formula & symmetry & method & result \\
\hline
Ta$_{4}$AlB & P4/mcc, #124 & DFT (r2SCAN) & shortest Ta–B bond length 2.44 Å; Al–Al nearest-neighbor distance 2.51 Å \\
AuScO2 & R-3m & DFT (r2SCAN) & shortest Au–O bond length 2.04 Å; shortest Sc–O bond length 2.12 Å \\
CuHgCr$_{4}$S$_{8}$ & F-43m, #216 & DFT (r2SCAN) & shortest Cu–S bond length 2.32 Å; shortest Cr–S bond length 2.40 Å; shortest Hg–S bond length 2.46 Å \\
Dy2ZrS5 & Pnma & DFT (r2SCAN) & shortest Zr–S bond length 2.52 Å; shortest Dy–S bond length 2.80 Å \\
LiEu2Si3 & C2/m & DFT (r2SCAN) & Si–Si nearest-neighbor distance 2.34 Å; shortest Li–Si bond length 2.53 Å; shortest Li–Eu bond length 3.06 Å; shortest Eu–Si bond length 3.14 Å \\
Ti2PdAuAl2 & P-6m2 & DFT (r2SCAN) & shortest Au–Al bond length 2.54 Å; shortest Pd–Al bond length 2.54 Å; Ti–Ti nearest-neighbor distance 2.75 Å \\
Fr2NaYbAt6 & Fm-3m & r2SCAN+rVV10 & shortest Yb–At bond length 3.08 Å; shortest Na–At bond length 3.13 Å; shortest Fr–At bond length 4.39 Å \\
Rb2Li3I5 & C2/m & r2SCAN+rVV10 & shortest Li–I bond length 2.72 Å; shortest Rb–I bond length 3.65 Å \\
Ra$_{3}$PuSe$_{7}$ & Imm2, #44 & r2SCAN+rVV10 & Se–Se nearest-neighbor distance 2.38 Å; shortest Pu–Se bond length 2.90 Å; shortest Ra–Se bond length 3.31 Å \\
ZnVSiO$_{5}$ & P-1, #2 & r2SCAN+U & shortest Si–O bond length 1.62 Å; shortest V–O bond length 1.80 Å; shortest Zn–O bond length 1.92 Å \\
LaMg$_{2}$Sb$_{2}$ & I4/mmm, #139 & r2SCAN+rVV10 & shortest Mg–Sb bond length 2.87 Å; shortest La–Sb bond length 3.49 Å \\
Y$_{4}$PdO$_{7}$ & P-1, #2 & DFT (r2SCAN) & shortest Pd–O bond length 2.02 Å; shortest Y–O bond length 2.22 Å \\
Hf2Zr3TiN6 & C2/m & DFT (r2SCAN) & shortest Ti–N bond length 2.22 Å; shortest Hf–N bond length 2.23 Å; shortest Zr–N bond length 2.27 Å \\
ScIn$_{2}$AlO$_{6}$ & R3, #146 & DFT (r2SCAN) & shortest Al–O bond length 1.90 Å; shortest Sc–O bond length 2.04 Å; shortest In–O bond length 2.11 Å \\
Cs$_{2}$VCl$_{4}$F$_{2}$ & C2/m, #12 & r2SCAN+U+rVV10 & shortest V–F bond length 1.78 Å; shortest V–Cl bond length 2.35 Å; shortest Cs–F bond length 3.24 Å \\
Ra$_{2}$Cu$_{2}$PaSe$_{5}$ & C2/m, #12 & r2SCAN+rVV10 & shortest Cu–Se bond length 2.44 Å; shortest Pa–Se bond length 2.82 Å; shortest Ra–Se bond length 3.25 Å \\
Mn$_{3}$CoRu$_{2}$As$_{3}$ & Amm2, #38 & DFT (r2SCAN) & shortest Co–As bond length 2.32 Å; shortest Ru–As bond length 2.44 Å; shortest Mn–As bond length 2.58 Å \\
CaNiRh$_{2}$B & P4/mmm, #123 & DFT (r2SCAN) & shortest Ni–B bond length 1.99 Å; shortest Rh–B bond length 2.09 Å; shortest Ca–Rh bond length 2.88 Å \\
Rb2LaPaS4 & P2/m & r2SCAN+rVV10 & shortest Pa–S bond length 2.81 Å; shortest La–S bond length 2.90 Å; shortest Rb–S bond length 3.29 Å \\
C14H20O2S & P1 & r2SCAN+rVV10 & shortest H–O bond length 0.98 Å; shortest C–H bond length 1.08 Å; C–C nearest-neighbor distance 1.33 Å; shortest O–S bond length 1.52 Å \\
C$_{6}$H$_{2}$O$_{2}$F$_{4}$ & P2$_{1}$/c, #14 & r2SCAN+rVV10 & shortest H–O bond length 0.98 Å; shortest C–F bond length 1.34 Å; shortest C–O bond length 1.35 Å \\
BiMgCo$_{3}$O$_{8}$ & R-3m, #166 & r2SCAN+U & shortest Co–O bond length 1.90 Å; shortest Mg–O bond length 2.05 Å; shortest Bi–O bond length 2.17 Å \\
ZrOsSi & Pnma & DFT (r2SCAN) & shortest Os–Si bond length 2.44 Å; shortest Zr–Si bond length 2.81 Å \\
Cr2Rh9Pt & P-1 & DFT (r2SCAN) & shortest Cr–Rh bond length 2.62 Å; Rh–Rh nearest-neighbor distance 2.63 Å; shortest Rh–Pt bond length 2.67 Å \\